Task: estimate the r2SCAN meta-GGA result for the Nb-Al compound NbAl₁₂ (Im-3).
Answer: volume 17.1 Å³ per atom

Q: What does r2SCAN+rVV10 give for Cu₃SiTe (R-3m)?
A: The volume is 16.4 Å³ per atom.

Task: estimate the r2SCAN+rVV10 result for selenium monoxide (SeO) (P1).
Answer: volume 19.1 Å³ per atom

Q: What does r2SCAN meta-GGA give for AgGa₂ZrO₆ (silver gallium zirconium oxide) (P2₁/c)?
A: The volume is 11.7 Å³ per atom.

Task: estimate the r2SCAN+rVV10 result for Cu(C₁₀H₁₀N₄)(NO₃)₂ (P-1).
Answer: volume 10.5 Å³ per atom

Task: estimate the r2SCAN meta-GGA result for Sr3TaO5 (R-3).
Answer: volume 16.3 Å³ per atom

Task: estimate the r2SCAN+rVV10 result for CuPtSe₂ (copper platinum selenide) (P2₁/m).
Answer: volume 18.9 Å³ per atom

Task: estimate the r2SCAN meta-GGA result for LaRuSiO₅ (P2₁).
Answer: volume 11.9 Å³ per atom

Task: estimate the r2SCAN+rVV10 result for IrSbTe₄ (P2₁).
Answer: volume 30.0 Å³ per atom

Task: estimate the DFT (PBEsol) result for the Co-Pd-Pt-Be compound Co₄Pd₆Pt₄Be (I4/mmm).
Answer: volume 13.2 Å³ per atom

Task: estimate the r2SCAN meta-GGA result for Zn3Hf4N4 (P3m1) (no spin).
Answer: volume 13.5 Å³ per atom

Q: What does r2SCAN+rVV10 give for Fe₂AlSb (iron aluminum antimonide) (P-6m2)?
A: The volume is 16.5 Å³ per atom.

Q: What does r2SCAN meta-GGA give for Ti2NbCr3Ge3 (Amm2)?
A: The volume is 15.2 Å³ per atom.

Q: What does r2SCAN+U give for Gd2Ni2O5 (Pbam)?
A: The volume is 11.9 Å³ per atom.

Q: What does r2SCAN+rVV10 give for the Fr-Sr-Ca-Bi compound Fr₄Sr₃CaBi₄ (P4/nmm)?
A: The volume is 48.8 Å³ per atom.

Task: estimate the r2SCAN+U result for Ba₁₁Fe₆O₈(AsO₃)₂(AsO₄)₆ (R-3m).
Answer: volume 16.8 Å³ per atom

Task: estimate the r2SCAN+U result for AuHfTiO₅ (gold hafnium titanium oxide) (P1).
Answer: volume 12.7 Å³ per atom

Q: What does r2SCAN meta-GGA give for Cr₂CoP₃ (chromium cobalt phosphide) (Pnma)?
A: The volume is 12.5 Å³ per atom.

Q: What does r2SCAN meta-GGA give for ScIn4N5 (P3m1)?
A: The volume is 15.3 Å³ per atom.

Q: What does r2SCAN meta-GGA give for Chevrel phase InMo6Se8 (R-3)?
A: The volume is 21.7 Å³ per atom.

Task: estimate the r2SCAN+rVV10 result for Al₂SeF₄ (C2/m).
Answer: volume 15.8 Å³ per atom

Task: estimate the DFT (PBEsol) result for CrMn3Al2B4 (Pmm2).
Answer: volume 8.9 Å³ per atom

Q: What does r2SCAN+rVV10 give for Ru₂WO₇ (ruthenium tungsten oxide) (P2₁)?
A: The volume is 10.9 Å³ per atom.

Task: estimate the r2SCAN+rVV10 result for LaBiZnO₄ (lanthanum bismuth zinc oxide) (P2₁2₁2₁).
Answer: volume 15.2 Å³ per atom